First-principles data

Compound  Space group  Method  Remark  ΔE_f [eV/atom]
Zr2Pd2Sn  P4/mbm  HSE06  doubtful: it includes the strain energy of another functional's geometry  -0.84
trigonal Mo₂HfSe₈  P-3m1  LDA  doubtful: it includes the strain energy of another functional's geometry  -0.19